Simulation summary

1. Al–Cl bond cleavage in Al(N(CH₃)₂)2Cl* to give Al(N(CH₃)₂)2* and Cl* on the Al-terminated (100) surface of RuAl: RPBE//rev-vdW-DF2 (remark: this method puts whole depositions too far uphill) reaction energy (each species adsorbed separately) 0.31 eV
2. gas-phase reaction BiH2(NEt2) → BiH + HNEt2: ωB97M-V//PBE0-D3(BJ) in PySCF (remark: not checked against measurements; spin-orbit coupling is treated only roughly) reaction enthalpy at 298 K -31.8 kJ/mol
3. β-Si₃N₄(0001) surface with 6.0 OH groups and 6.0 NH groups per nm², etch step (*N)2SiF2 + HF(g) + HF(g) → (*N)SiF3 + *NH + HF(g) (HF breaking the Si-N back bond, with a second HF as the proton's relay; once the site has reacted with 1 HF; the site also has a dative bond to *NH2), 1.50 nm² cell: HSE06-D3(BJ)//r2SCAN+rVV10 (remark: one edge is a state of the slab's back; the surface is metastable, as it has a lower form) computed gap of the thin slab with its surface states (before the step) 5.01 eV, highest occupied level of the slab (before the step, relative to vacuum) -7.04 eV, lowest unoccupied level of the slab (before the step, relative to vacuum) -2.03 eV
4. Al2O3 on cation-terminated In0.5Ga0.5As(001), O atom (bonded to 3 Al at 1.79 to 1.81 Å; 2.5 Å from the defect's centre; 2.6 Å into the amorphous Al2O3 from the interface) at an O vacancy (charge +2; 3.3 Å into the amorphous Al2O3 from the interface) in a stack: r2SCAN ΔSCF on HSE06 geometries (remark: atoms' shifts narrowly missed their lab check; one small model of the interface; the alloy is an ordered stand-in) core-level O 1s binding-energy shift (relative to the mean line inside the amorphous Al2O3 without the defect) 1.27 eV
5. amorphous gallium zinc oxide with an atomic Ga:Zn ratio of 1:2, Zn atom (bonded to 4 O; 3.20 Å from the defect) at interstitial H (charge -1; as H on metal; nearest metals Zn at 1.6 Å, Zn at 1.8 Å, Zn at 2.8 Å, Zn at 3.2 Å and Ga at 3.3 Å): LAK on r2SCAN geometries (remark: such values missed their lab check; a learned potential made the glass; usually not the lowest form at this charge; includes a lasting rearrangement of the glass) quadrupole coupling C_Q of ⁶⁷Zn -16.9 MHz
6. fragmentation of gaseous WH₂Cl₃⁺ to WH₂Cl₂⁺ and a neutral Cl atom: ωB97M-V//ωB97X-D3(BJ) (remark: not checked against measurements) dissociation energy at 0 K 3.39 eV
7. adsorbate cyclo[CH₂CH₂CH₂CH₂CHCH] on a TiN(100) slab with N and Ti both in the terminating layer: optB88-vdW//rev-vdW-DF2 (remark: the same calculation in rev-vdW-DF2 missed its lab check) adsorption energy (negative if bound) -0.81 eV, formation energy (against CH4(g) and H2(g)) 4.40 eV
8. BO_ad → B_ad + O_ad on RhSi(011) (MnP-type, Si-terminated, axes b < a < c): optB88-vdW//rev-vdW-DF2 (remark: not checked against measurements) reaction energy (each species adsorbed separately) 2.34 eV
9. transition state of the gas-phase reaction MoOF4 + Si(OH)(CH3)(OSiH3)2 → Mo(OSi(CH3)(OSiH3)2)(OH)F4, singlet path; second reactant: a molecular model of a silanol beside a methyl; surface modeled: a low-k organosilicate: ωB97X-D3(BJ) H-O distance (breaking bond) 1.31 Å, H-O Mayer bond order (breaking bond) 0.31, Mo-O distance (forming bond) 2.04 Å, Mo-O Mayer bond order (forming bond) 0.69, H-O distance (forming bond) 1.14 Å, H-O Mayer bond order (forming bond) 0.57
10. MoO₂Cl₂ on Si/Mo(110) at an Si precoverage of 10.7 atoms/nm², 1.12 nm² cell: RPBE//rev-vdW-DF2 (remark: the same calculation in rev-vdW-DF2 missed its lab check on clean surfaces; an adsorbed state may be short-lived; it may split as it lands) change in adsorption energy from the clean surface (positive if weaker) 2.02 eV
11. single Mn atom on free-standing ML 1H-WSe₂ with one empty Se column: HSE06+rVV10 on r2SCAN+rVV10 geometries (remark: the same calculation in r2SCAN+rVV10 missed its lab check) binding energy (at its deepest site, against the free atom, positive if bound) 2.43 eV, energy relative to the free atom (at the transition state for passing through) 0.91 eV, energy relative to an adatom on the pristine sheet (at its deepest site) -2.16 eV, energy relative to an adatom on the pristine sheet (at the transition state for passing through) 1.18 eV
12. the gas-phase oxidative addition W(CO)5 + HCl → WHCl(CO)5: ωB97M-V//ωB97X-D3(BJ) Eckart tunneling factor at the highest transition state (100 °C) 1, Eckart tunneling factor at the highest transition state (200 °C) 1, Eckart tunneling factor at the highest transition state (300 °C) 1, Eckart tunneling factor at the highest transition state (400 °C) 1
13. anatase TiO2 with 1 Gd for Ti and 1 Ta for Ti in 8 formula units, lowest arrangement found, stress-free, space group P1, the ideal anatase cell's axes a ≤ b: DFT-PBEsol (remark: the same calculation in r2SCAN+rVV10 missed its lab check; the cell is polar, so this may be a frozen ferroelectric's response) soft-mode frequency along a 126 cm-1, soft-mode frequency along b 233 cm-1, soft-mode frequency along c 261 cm-1, soft-mode share of the ionic permittivity along a 0.15, soft-mode share of the ionic permittivity along b 0.17, soft-mode share of the ionic permittivity along c 0.14
14. orthorhombic Ir₃Si₄ in No. 62: r2SCAN+rVV10//rev-vdW-DF2 (remark: not checked against measurements) harmonic free energy of formation at 200 °C -0.693 eV/atom, harmonic free energy of formation at 300 °C -0.693 eV/atom, harmonic free energy of formation at 400 °C -0.692 eV/atom
15. 3-layer stack of GaSe in AbbA CaaC AccA stacking, sites lettered from the bottom, anions in capitals: DFT (LDA) (remark: not checked against measurements) mean electrostatic potential at layer 2's atoms minus layer 1's (from the bottom) 41.2 mV, mean electrostatic potential at layer 3's atoms minus layer 2's (from the bottom) -10.2 mV
16. OH-terminated α-cristobalite SiO₂(101) (single silanols, 4.9 nm⁻²), ordered monolayer of the silanetriol C4H12O3Si (O-H* + R-Si(OH)3 → O-Si(OH)2R* + H2O, R = butyl), 2.45 molecules per nm², 1 per cell: rev-vdW-DF2 (remark: this kind of calculation missed its lab check; the silanes aren't cross-linked) monolayer thickness (from the uncoated surface's top atom to the molecules', not counting H) 3.7 Å
17. P at the Σ7 [-111] symmetric tilt boundary with a (321) boundary plane in bcc W, one solute atom per 0.94 nm²: DFT-r2SCAN (remark: this method missed its lab check) segregation energy from a substitutional site in bulk W (negative if bound) (most stable site) -2.62 eV
18. gas-phase electron-impact dissociative ionization POCl₂ + e⁻ → Cl⁺ + POCl + 2e⁻: r2SCAN-D4//ωB97X-D3(BJ) (remark: not checked against measurements) thermochemical threshold energy at 0 K 15.00 eV
19. amorphous multicomponent oxide with In, Ga and Zn cations in a mole ratio of 5:1:3, In atom (bonded to 6 O; 3.84 Å from the defect) at an O vacancy holding one H (charge +1; as H on metal; the missing O was bonded to 3 In and 1 Zn; nearest metals In at 2.0 Å, In at 2.4 Å, In at 2.5 Å, Zn at 2.9 Å and In at 3.4 Å): DFT-r2SCAN (remark: not checked against measurements; a learned potential made the glass; the structure isn't a minimum in HSE06; without the cell's charged background, about 0.2 eV higher per unit of positive charge; with the core hole its sign may differ) initial-state In 1s binding-energy shift (relative to its element's mean in the defect-free film) -0.29 eV, initial-state In 1s binding-energy shift (relative to the same atom without the defect) -0.08 eV
20. amorphous multicomponent oxide with In, Ga and Zn cations in a mole ratio of 1:3:6, Zn atom (bonded to 5 O at 1.97 to 2.15 Å), defect-free, quenched sample 2: HSE06 on r2SCAN geometries (remark: such values missed their lab check; a learned potential made the glass) quadrupole coupling C_Q of ⁶⁷Zn 15.1 MHz
21. O vacancy near the interface of orthorhombic Hf₀.₅Zr₀.₅O₂(100) on amorphous SiO₂, 0.3 Å into the orthorhombic Hf0.5Zr0.5O2 from interface 2, at a site bonded to 1 Hf + 1 Si + 1 Zr: HISS (remark: one site in one model; a metastable level in HSE06; the defect moves or rebonds away from this site; the same calculation in HSE06 missed its lab check) transition level above valence band of orthorhombic Hf0.5Zr0.5O2 (+2/+1) 5.09 eV, transition level above valence band of orthorhombic Hf0.5Zr0.5O2 (+1/0) 3.95 eV
22. amorphous In-Ga-Zn oxide (In:Ga:Zn = 1:3:2), O atom (bonded to 1 In, 1 Ga and 1 Zn; 3.56 Å from the defect) at an O vacancy holding one H (charge -1; as H on metal; the missing O was bonded to 2 In, 1 Ga and 1 Zn; nearest metals In at 2.0 Å, In at 2.2 Å, Ga at 2.2 Å, Zn at 2.3 Å and Ga at 3.5 Å): HSE06 on r2SCAN geometries (remark: such values missed their lab check; a learned potential made the glass; metals trap two of the electrons, and in HSE06 such forms are almost never as stable as charge +1) quadrupole coupling C_Q of ¹⁷O 5.53 MHz
23. bulk diffusion of Ga in fcc Al: DFT-r2SCAN (remark: this method missed its lab check) migration barrier of the pair of substitutional Ga and a vacancy on Al sites 0.78 eV
24. amorphous gallium zinc oxide with an atomic Ga:Zn ratio of 2:1, Zn atom (bonded to 5 O at 1.99 to 2.17 Å), defect-free, quenched sample 2: DFT-r2SCAN (remark: such values missed their lab check; a learned potential made the glass; the sign means little, as η is near 1) quadrupole coupling C_Q of ⁶⁷Zn -15.4 MHz, field-gradient asymmetry η 0.91
25. Pca2₁ ZrO₂ with 6.25% Y on cation sites, compensated by vacancies on 1.56% of O sites, (001) film at -2% biaxial strain, one quasi-random Zr30Y2O63 cell: r2SCAN+rVV10 volume per cation site 33.35 Å³, mean polar displacement of the anions from their fluorite sites 0.283 Å, mean in-plane stress (positive if tensile) -9.4 GPa
26. amorphous InGaZnO4, O atom (bonded to 1 In, 1 Ga and 2 Zn at 1.85 to 2.36 Å), defect-free, quenched sample 4: DFT-r2SCAN (remark: such values missed their lab check; a learned potential made the glass) quadrupole coupling C_Q of ¹⁷O -3.25 MHz, field-gradient asymmetry η 0.81
27. the Σ11 (332)[1-10] symmetric tilt grain boundary in fcc Cu: r2SCAN + Landauer transport (remark: this method missed its lab check) specific resistance 0.185 fΩ m², mean electron reflection probability 17.2 %, Landauer conductance per area 0.9300 ×10¹⁵ S/m²
28. the reaction cyclo[CH(Si)CHCHCHCH]* → (Cp)* + Si* on Si-terminated TiSi(210) (axes b < c < a): rev-vdW-DF2 (remark: the saddle has no imaginary mode on a rigid slab; the saddle is mainly another motion than the bond's breaking) Si-C distance in the transition state (breaking bond) 2.08 Å, net Bader charge on the adsorbate in the transition state -0.40 e, zero-point correction to the forward barrier -0.03 eV
29. substrate-free HfO₂ film with a thickness of 5 cation layers, cut parallel to the (111) plane of the polar Pca21 crystal, polar axis c, with 3 H2O taken up on each face and 1 × (H⁺ taken off on the positive face and H⁺ added on the negative face) per 45 Å² cell: r2SCAN+rVV10 (remark: not checked against measurements) mean cation Bader charge in cation layer 1 (counted from the polarization's positive face) 2.66 e, mean cation Bader charge in cation layer 2 (counted from the polarization's positive face) 2.66 e, mean cation Bader charge in cation layer 3 (counted from the polarization's positive face) 2.66 e, mean cation Bader charge in cation layer 4 (counted from the polarization's positive face) 2.66 e, mean cation Bader charge in cation layer 5 (counted from the polarization's positive face) 2.66 e
30. gas-phase dissociative ionization e⁻ + AlMe2(SiH3) → AlMe(SiH3)⁺ + CH3 + 2 e⁻: PBE0-D3(BJ)//ωB97X-D3(BJ) (remark: not checked against measurements) thermochemical threshold energy at 0 K 9.57 eV
31. the second transition state in the aqueous cleavage of the Ge-O bond of GeCl3-OGeH3 (a cluster model of GeO2) by OH⁻, 3 further explicit waters, etchant at 1 mol/L, associative path; at this point: Ge-O forms: B3LYP-D4/C-PCM Ge-O distance (bond to the leaving group) 1.806 Å, magnitude of the imaginary frequency 72 cm-1, Ge-O distance (forming bond) 2.713 Å, angle between the forming bond and the bond to the leaving group 78 degrees
32. Ca-Hf co-doped wurtzite AlN with 16.7% Ca and 16.7% Hf on the cation sites, stress-free, one quasi-random Al32Ca8Hf8N48 cell: DFT-HSE06 (remark: the same calculation in r2SCAN+rVV10 missed its lab check) electromechanical coupling kt² 8.8 %